DFT results

HfMoNi6 (P-6m2) by r²SCAN → shear modulus 90 GPa, Young's modulus 239 GPa
orthorhombic silver indium disulfide (Pna2$_{1}$) by r²SCAN → shear modulus 15 GPa, Young's modulus 41 GPa
spinel Ni$_{3}$O$_{4}$ by r²SCAN → shear modulus 64 GPa, Young's modulus 175 GPa
orthorhombic Zr$_{5}$Ge$_{2}$Sb$_{2}$ (Cmce) by r²SCAN → shear modulus 31 GPa, Young's modulus 86 GPa
Ta2VC3 (P-3m1) by r²SCAN → shear modulus 222 GPa, Young's modulus 533 GPa
Nb8Rh23Bi (P4/mmm) by r²SCAN → shear modulus 139 GPa, Young's modulus 354 GPa
tetragonal In$_{3}$AlP$_{4}$ (P-4m2) by r²SCAN → shear modulus 38 GPa, Young's modulus 97 GPa
rhombohedral AgZnAl$_{2}$ (R3m) by r²SCAN → shear modulus 46 GPa, Young's modulus 119 GPa
MoPt2 (Immm) by r²SCAN → shear modulus 146 GPa, Young's modulus 377 GPa
hexagonal LaCu$_{2}$Al$_{3}$ (P6/mmm) by r²SCAN → shear modulus 65 GPa, Young's modulus 160 GPa
K2Dy4Cu4S9 (C2/m) by r2SCAN+rVV10 → shear modulus 38 GPa, Young's modulus 95 GPa
tetragonal SrHf$_{4}$N$_{5}$ (I4/m) by r²SCAN → shear modulus 156 GPa, Young's modulus 382 GPa
La4TeS3 (P63/mmc) by r2SCAN+rVV10 → shear modulus 40 GPa, Young's modulus 102 GPa
monoclinic RhSe$_{2}$Cl$_{7}$ (P2$_{1}$/c) by r2SCAN+rVV10 → shear modulus 6 GPa, Young's modulus 16 GPa
Sr8Pd23RuO32 (I-4m2) by r²SCAN → shear modulus 70 GPa, Young's modulus 184 GPa
triclinic Bi$_{3}$MnNb$_{12}$O$_{36}$ (P1) by r²SCAN → shear modulus 64 GPa, Young's modulus 153 GPa
tetragonal copper cadmium germanium sulfide (I-42m) by r²SCAN → shear modulus 30 GPa, Young's modulus 79 GPa
orthorhombic Cr$_{3}$Ni (Cmmm) by r²SCAN → shear modulus 85 GPa, Young's modulus 208 GPa
monoclinic Mn$_{3}$Al$_{2}$Ge (C2/m) by r²SCAN → shear modulus 78 GPa, Young's modulus 188 GPa
K3(SH)S (P21/c) by r2SCAN+rVV10 → shear modulus 8 GPa, Young's modulus 20 GPa
Cd(VO)2(PO4)2 (P21/c) by r2SCAN+U → shear modulus 47 GPa, Young's modulus 122 GPa
tetragonal HfTaNb (P4/nmm) by r²SCAN → shear modulus 37 GPa, Young's modulus 103 GPa
monoclinic AgHgBr$_{3}$ (C2/m) by r2SCAN+D4 → shear modulus 3 GPa, Young's modulus 10 GPa
tetragonal Ta$_{2}$WSn (P4$_{2}$/mmc) by r²SCAN → shear modulus 97 GPa, Young's modulus 254 GPa